Simulation summary

We ran r2SCAN+rVV10 on a C atom (bonded to 3 F and C; C-F 1.34 to 1.36 Å, C-C 1.51 Å) of intact adsorbed hexafluoroacetylacetone (enol) on clean Mo(110) (adsorbed at a surface density of 0.89 × 10¹⁴ per cm²) and found that its height h above the top non-H atom of the adsorbate-free slab is 3.2 Å. We ran r2SCAN meta-GGA on N_O in amorphous In-Ga-Zn-O (In:Ga:Zn = 4:2:3) (3-fold O site, pre-defect bonds to In of 2.05/2.10/2.11 Å) (remark: a learned potential made the glass; not checked against measurements, and a related check on crystals missed; one site in one model) and found that its (-/+) thermodynamic transition level above the valence band edge is 0.81 eV.